{"compound": "L12 AgPt3", "space_group": "Pm-3m", "system": "+1% [110] uniaxial strain", "method": "r2SCAN meta-GGA", "remark": "without LO-TO splitting", "highest Γ-point phonon frequency [cm⁻¹]": 198}